First-principles data

formula & symmetry & system & functional & remark & result \\
\hline
electron-induced loss of a singly charged chlorine cation from gas-phase ReO2Cl leaving neutral ReO2 and 2 free electrons & - & - & CCSD(T)//ωB97X-D3(BJ) & not checked against measurements; some of this molecule's thresholds have a large triples correction & thermochemical threshold at 0 K 17.67 eV \\
gas-phase reaction Nb(O)Et3 → Nb(O)HEt2 + C2H4 & - & - & PBE0-D3(BJ) & not checked against measurements & ΔH_rxn at 298 K 124.8 kJ/mol; reaction entropy at 298 K and 1 bar 111 J/(mol K) \\
P-for-N substitution at the (10-10) 180° domain wall of wurtzite-structure AlN & - & the zigzag inversion boundary IDB*, charge 0, one defect per 93 Å² of wall & r2SCAN on r2SCAN+rVV10 geometries & not checked against measurements & Eb to the domain wall (positive if attractive) 0.031 eV; energy difference between the two domains (absolute value) 0.000 eV \\
OH- and H-passivated Si(100)-2×1 (one of each per dimer, OH lining one side of the row and H the other) & - & Cl atom (bonded to Al; one of 3 alike) of intact adsorbed AlCl3, coverage 0.85 per nm² & HSE06 ΔSCF on r2SCAN+rVV10 geometries & its lab check passed, but had no case like this & chlorine 2p3/2 ionisation energy referred to the adsorbate-free surface's vacuum level after calibration against a single measured line 203.48 eV \\
amorphous GaZnO_x (Ga/Zn = 1/1) & - & Ga atom (neighbours O at 1.84, 1.84, 1.85 and 1.95 Å; H at 1.96 Å; nearest metal Zn at 2.84 Å; 1.96 Å from the defect) at an O vacancy holding one H (charge 0; as H on metal; the missing O was bonded to 1 Ga and 2 Zn; nearest metals Ga at 1.6 Å, Zn at 1.7 Å, Zn at 2.3 Å, Ga at 3.2 Å and Ga at 3.4 Å) & HSE06 on r2SCAN geometries & not checked against measurements; a learned potential made the glass; this method's Ga and In couplings were 30 to 70% too small in two measured radicals; the isotropic part lacks core polarization; this form is never the stable one in HSE06 & ⁶⁹Ga isotropic hyperfine coupling constant -19.6 MHz; principal ⁶⁹Ga hyperfine coupling constant of smallest magnitude -15.3 MHz; principal ⁶⁹Ga HFCC (middle in magnitude) -21.5 MHz; ⁶⁹Ga hyperfine principal value (largest in magnitude) -22.2 MHz \\
wurtzite gallium mononitride & - & Ru on the Ga site, net spin 0 μB at charge +1 and 1 μB at charge 0 & DFT-HSE06 & such values missed their lab check & full width at half maximum of the emission band at 0 K for hole capture at charge 0 0.44 eV \\
Zr(NEtMe)4 adsorbed on amorphous SiO2 with 4.1 Si-CH3 per nm² & - & coverage 0.69 per nm², intact & RPBE-D3//r2SCAN+rVV10 & not checked against measurements; one small patch, and a learned potential made the glass & energy of adsorption, negative when adsorption is favorable -0.91 eV \\
low-density non-crystalline InGaZnO4 (mass density 5.53 g/cm³) & - & O atom (bonded to 2 Ga and 1 Zn; 2.81 Å from the defect) at an O vacancy holding one H (charge +1; as H on metal; the missing O was bonded to 1 In and 2 Ga; nearest metals Ga at 1.7 Å, In at 2.2 Å, Ga at 2.5 Å, Zn at 3.0 Å and Ga at 3.5 Å) & DFT-r2SCAN & not checked against measurements; a learned potential made the glass; without the cell's charged background, about 0.2 eV higher per unit of positive charge; with the core hole its sign may differ & O 1s binding energy shift in the initial-state approximation, relative to the O mean in the pristine film 0.28 eV; defect-induced initial-state shift in the O 1s binding energy of the same atom -0.02 eV \\
amorphous Si3N4 with surface densities of 4.3 NH2 and 4.3 NH per nm² & - & reaction N-H* + MoOF4 → N-MoOF3* + HF at a full inhibitor layer of acetic acid (bound by AcOH + NH2* → C2H3O2* + NH3; 4.3 per nm²), less one molecule per cell,, 1.16 nm² cell, gas at 10 Pa & transition-state theory on optB88-vdW//r2SCAN+rVV10 & not checked against measurements; its edge-sharing tetrahedra may be unusually reactive; one patch of a glass that a learned potential made; the slab has a lower form; with estimated vibrations & Arrhenius activation energy of the reaction from the adsorbed state at 400 °C 1.15 eV; log10 of the rate constant from the adsorbed state in s⁻¹ at 400 °C 4.6; common logarithm of the rate coefficient for the reverse process (per second) at 400 °C 6.9; Ea,des of the gaseous product at 400 °C (Arrhenius) 0.45 eV; common logarithm of k_des in s⁻¹ for the volatile product at 400 °C 10.8; base-10 logarithm of the reactive sticking coefficient, 400 °C -3.3 \\
4H-SiC & P63mc & interstitial B, 4H polytype, charge +2, spin 1/2, about C3v symmetry, nucleus: B with 3 C at 1.66 to 1.67 Å and 3 Si at 2.15 Å, part of the defect and with the most spin & r2SCAN on HSE06 geometries & - & e²qQ/h for ¹¹B -0.46 MHz; Voronoi spin population of the atom 0.442 electrons \\
disordered RuO2 layer on Ru(0001), with 3.8 OH per nm² (a model of ruthenium's native oxide) & - & reaction [C6H5N]H* + Hf(NMe2)4 → [C6H5N]Hf(NMe2)3* + HNMe2 (Hf(NMe2)4 = tetrakis(dimethylamido)hafnium) at a full inhibitor layer of aniline (bound by aniline + OH* → C6H6N* + H2O; 3.8 per nm²), 1.57 nm² cell, gas at 10 Pa & transition-state theory on r2SCAN+rVV10 & not checked against measurements; a higher saddle may lie on the way; an unconfirmed saddle; one patch of a glass that a learned potential made; with estimated vibrations & log10 of the prefactor of the reaction from the adsorbed state in s⁻¹ at 250 °C 10.0 \\
gaseous BBr2 & - & name: boron dibromide & PBE0-D3(BJ)//ωB97X-D3(BJ) & not checked against measurements & VIE 8.51 eV; VEA 0.73 eV; EA_adiab 1.45 eV; VDE (anion) 2.35 eV \\
H_i in a-In-Ga-O (In:Ga = 1:5) & - & 180-atom sample no. 6 & HISS + transition-state theory with r2SCAN prefactors & a learned potential made the glass; the activation energy is too high, to judge by measurements & log10 defect diffusivity (cm²/s), 100 °C, EF at conduction band minimum, trapping at q = -1 -22.0; log10 defect diffusivity (cm²/s), 200 °C, EF at conduction band minimum, trapping at q = -1 -17.5; log10 defect diffusivity (cm²/s), 300 °C, EF at conduction band minimum, trapping at q = -1 -14.6; log10 defect diffusivity (cm²/s), 400 °C, EF at conduction band minimum, trapping at q = -1 -12.6 \\
CHF2* → CF2* + H* on Ir(211) & - & - & rev-vdW-DF2 & the saddle is mainly another motion than the bond's breaking & r(C···H) of the scissile bond in the transition structure 1.16 Å; magnitude of the imaginary frequency at the transition state in the rigid-slab approximation 60 cm⁻¹; net QTAIM charge on the adsorbate in the transition state -0.22 e; ΔE_ZPE‡ for the forward reaction -0.04 eV \\
amorphous Al2O3 on amorphous InGaZn4O7 & - & O atom (bonded to 3 Al at 1.73 to 2.01 Å; 1.4 Å from the defect's centre; 2.3 Å into the amorphous Al2O3 from the interface) at an O vacancy with added 2 H (charge +2; 1.4 Å into the amorphous Al2O3 from the interface) in a stack & PBEsol ΔSCF on HSE06 geometries & atoms' shifts narrowly missed their lab check; one small model of the interface; includes a wider rearrangement of the stack; includes this model's interface dipole & ΔEB(O 1s) referenced to the average line position inside the a-InGaZn4O7 layer without the defect 1.04 eV; initial-state O 1s CLS vs. the mean line of the defect-free a-InGaZn4O7 interior -0.22 eV; final-state term in ΔEB(O 1s), taking the interior mean of the defect-free amorphous InGaZn4O7 as zero 1.26 eV \\
the gas-phase reaction Nb(OiPr)5 → NbH(OiPr)4 + Me2CO & - & - & ωB97M(2)//PBE0-D3(BJ) & not checked against measurements; the saddle lies below the separated products & ΔH‡ (298 K), one step 153.4 kJ/mol \\
H-covered Al0.25Ga0.75N(0001) & - & reaction H* + H* → H2(g) (recombinative desorption) at two neighbouring top atoms (Ga-H and Ga-H), H on three top atoms in four, 1.04 nm² cell & transition-state theory on r2SCAN+rVV10 & this method missed its lab check on barriers; one random arrangement of the alloy & log k (base 10, s⁻¹), 700 °C 1.5; log k (base 10, s⁻¹), 900 °C 3.7; log k (base 10, s⁻¹), 1100 °C 5.3 \\
intrinsic-type stacking fault lying on (111) in substitutionally disordered ZB-Cd0.75Zn0.25Te & - & without segregation & PBEsol on r2SCAN geometries & the same calculation in r2SCAN missed its lab check & fault energy 13.2 mJ/m² \\
aluminium & Fm-3m, cubic & N hopping between interstitial positions, under 1 bar of N2, as if the solution stayed dilute and no compound formed & r2SCAN+rVV10 + harmonic transition-state theory on rescaled r2SCAN geometries and vibrations & the same calculation in r2SCAN missed its lab check on diffusivities; beyond the dilute limit, so only a formal value & common logarithm of the permeability coefficient in atoms per metre per second at 100 °C 16.8; common logarithm of the permeability coefficient in atoms per metre per second at 400 °C 17.6; common logarithm of the permeability coefficient in atoms per metre per second at 800 °C 18.1 \\
the reaction Rh(CH2CHCHCH2)* + O* → Rh(CH2CHCHCH)* + OH* on Rh(111) & - & - & rev-vdW-DF2 & this method missed its lab check & activation energy relative to the separately adsorbed reactants 1.49 eV \\
W filling a single Ni vacancy 4.4 Å beneath the δ-Ni2Si(100) surface with Ni termination & - & axes b < a < c & BEEF-vdW on rescaled rev-vdW-DF2 geometries & the same calculation in rev-vdW-DF2 missed its lab check on pure metals; the clean slab may be magnetic & substitution energy of W for Ni relative to solid W and ferromagnetic bulk Ni 1.47 eV \\
bare W(110) & - & Mo(CO)6 adsorbed on a full inhibitor layer of 3-hexyne (bound by hexyne → C6H9* + ½ H2; 3.4 per nm²), less one molecule per cell,, 1.48 nm² cell & transition-state theory on r2SCAN+rVV10 & not checked against measurements; the adsorbed molecule has taken so much charge that it has all but reacted; with estimated vibrations & molecular desorption activation energy from the local Arrhenius slope at 250 °C 4.06 eV; log₁₀ of the Arrhenius prefactor for desorption of the intact molecule, in s⁻¹, at 250 °C 19.5; log10 of the molecular desorption rate constant in s⁻¹ at 150 °C -28.9; log10 of the molecular desorption rate constant in s⁻¹ at 250 °C -19.6; log10 of the molecular desorption rate constant in s⁻¹ at 350 °C -13.3 \\
HfF4(100) + 1 HfF4 unit & - & reaction Hf(acac)2* + F* + Sn(acac)2(g) → Hf(acac)3* + SnF(acac)(g) at the added Hf atom (originally bonded to 6 F), 1.52 nm² cell & RPBE//r2SCAN+rVV10 & not checked against measurements; a state may be metastable; crowded by its periodic images & reaction energy of ligand uptake 0.66 eV \\
α-aluminum(III) oxide & R-3c, rhombohedral & As on the O site, charge -1, atom: O with 4 Al at 1.78 to 2.20 Å, 2.8 Å from the defect & r2SCAN ΔSCF & such values missed their lab check & O 1s core-level binding energy shift from the defect-free crystal -1.19 eV; O 1s BE shift due to initial-state effects, relative to the perfect lattice -0.97 eV; final-state contribution to the O 1s core-level shift relative to the perfect crystal -0.22 eV \\